Crystal; Case; Functional; Remark; Transition level above valence band of InP (+2/+1) [eV]; Transition level below conduction band of InP (+2/+1) [eV]; Transition level above valence band of amorphous Al2O3 (+2/+1) [eV]; Transition level below conduction band of amorphous Al2O3 (+2/+1) [eV]
In vacancy near the interface of Al2O3 on In-terminated InP(001); distance into InP from interface 1 of 1.2 Å, interface 1 being the upper (001) face of InP with cation termination, against Al2O3, neighbours 2 O + 2 P; HSE; "one site in one model; a metastable level; the defect moves or rebonds away from this site; includes a wider rearrangement of the stack; not converged with the cell's size; a charge may be bound only by the small cell; this method missed its lab check"; 0.21; 1.11; 1.94; 3.50